Computed values

When LuPtSi2 in Cmcm is calculated with r2SCAN meta-GGA, the net magnetic moment μ is 0.0 Bohr magnetons per atom.
When O4PbZr in I4_1/a is calculated with PBE0, the net magnetic moment μ is 0.0 Bohr magnetons per atom.
When As6Ca5Ga2 in Pbam (temperature: 300, grain: 30) is calculated with r2SCAN+rVV10, the lattice thermal conductivity along the c axis at room temperature (BTE, r2SCAN) is 4.11 W m⁻¹ K⁻¹.
We ran r2SCAN+rVV10 on the (10-1) surface of Pr3SnTe2 in C2/c and found that its surface formation energy is 0.7 J m-2.
When GeO5SnSr in P-1 is calculated with r2SCAN+rVV10, the average volume per atom is 13 A^3/atom.
When CaGaN in P4/nmm is calculated with anisotropic Eliashberg theory in r2SCAN, the Tc within anisotropic Migdal-Eliashberg theory at the r2SCAN level is 0.0 K.
When HgO4Y2 in C2/m is calculated with r2SCANh, the average volume per atom is 15 A^3/atom.
We ran r2SCAN+U on hexagonal delafossite AgFeO2 (remark: without scattering by spins) and found that its lattice thermal conductivity along the a axis at room temperature from the Boltzmann transport equation with r2SCAN+U is 17.87 W m⁻¹ K⁻¹, its r2SCAN+U phonon thermal conductivity in the b direction at room temperature from the Boltzmann transport equation is 17.87 W m⁻¹ K⁻¹, its c-axis lattice thermal conductivity at room temperature from the Boltzmann transport equation with r2SCAN+U is 27.24 W m⁻¹ K⁻¹, its lattice thermal conductivity along the most conductive direction at room temperature (BTE, r2SCAN+U) is 27.24 W m⁻¹ K⁻¹ and its average κ_L at room temperature without isotope scattering (r2SCAN+U, phonon BTE) is 21.19 W m⁻¹ K⁻¹.
We ran r2SCAN meta-GGA on the (110) surface of Mn3Si in I-4 and found that its work function is 4.2 eV.
When Cu2MgSiSe4 in I-42m is calculated with r2SCAN meta-GGA, the net magnetic moment μ is 0.0 Bohr magnetons per atom.
When the (311) surface of ordered Ga0.875Al0.125As in F-43m is calculated with r2SCAN+rVV10, the surface formation energy is 1.1 J m-2.
When Eu2GeS4 in P2_1 is calculated with r2SCAN meta-GGA (remark: the magnetic order is undecided), the net magnetic moment μ is 2.0 Bohr magnetons per atom.
We ran r2SCAN meta-GGA on ScSnTi in I4/mmm and found that its bulk modulus is 85 GPa.
When Al2Mg2S5 in P-3m1 (temperature: 300) is calculated with Boltzmann equation in PET-MAD, on a structure that the potential relaxed and DFT didn't, the directionally averaged lattice contribution to the thermal conductivity at room temperature (MLFF + BTE) is 10.31 W m⁻¹ K⁻¹, the κ_L along the highest-κ_L direction (BTE, MLIP, 300 K) is 15.05 W m⁻¹ K⁻¹, the min. principal κ_L (300 K, BTE, MLIP) is 0.84 W m⁻¹ K⁻¹, the MLIP-based Boltzmann-transport lattice thermal conductivity anisotropy (highest/lowest direction) at room temperature is 17.89, the Tr(κ_L)/3 of the isotope-pure crystal at room temperature from the phonon Boltzmann equation with an ML interatomic potential is 10.45 W m⁻¹ K⁻¹ and the mean ratio of phonon linewidth to phonon frequency at room temperature from the Boltzmann equation with MLIP force constants is 1.28 %.
When K2O8V2Zr in P-3 is calculated with r2SCAN+U, the average volume per atom is 18 A^3/atom.
We ran r2SCAN meta-GGA on Au5ZnGa in Cmcm and found that its E_form is -0.1 eV atom⁻¹.
We ran r2SCAN meta-GGA on pyrochlore Gd2Hf2O7 and found that its E_form is -3.8 eV atom⁻¹.
We ran r2SCAN meta-GGA on the (211) surface of CoZr2 in I4/mcm and found that its work function is 3.9 eV.
Measurements on NiO4W (P2/c) find a band gap of 2.97 eV (wolframite). We ran r2SCAN+DMFT at 600 K with no U on the anions on wolframite NiO4W and found that its photon energy at which an insulator's DMFT absorption coefficient reaches 5 μm⁻¹ is 3.4 eV, its DMFT solar absorptance of a 200 nm film is 2.7 %, its DMFT absorption coefficient at 633 nm is 0.0 per μm, its DMFT reflectance at 633 nm is 17 % and its E_g (paramagnetic, DMFT optics) is 3.2 eV.
We ran r2SCAN+rVV10 on AlGa3La3 in Imm2 and found that its theoretical VBM–CBM gap is 0.0 eV.
When Br6MoRb in R-3m is calculated with r2SCAN+U+rVV10, the elastic shear modulus is 7 GPa and the modulus of elasticity is 17 GPa.
We ran r2SCAN meta-GGA on DyPt2Si in Pnma (remark: 4f moments left out) and found that its net magnetic moment μ is 0.0 Bohr magnetons per atom.
We ran HSE06 hybrid DFT on O6PbTi2 in Pbcn and found that its optical dielectric constant is 5.75, its min ω_opt(Γ) is 65 cm⁻¹ and its highest optical phonon frequency for q → 0 including the nonanalytic term is 843 cm⁻¹.
As measured, O9Te4 (R-3) has a density of 5.9 g/cm³ (single crystal). When O9Te4 in R-3 is calculated with r2SCAN+rVV10, the density ρ is 5.98 g/cm^3, the energy relative to competing phases is -6 meV atom⁻¹ and the cohesive energy is 3.84 eV atom⁻¹.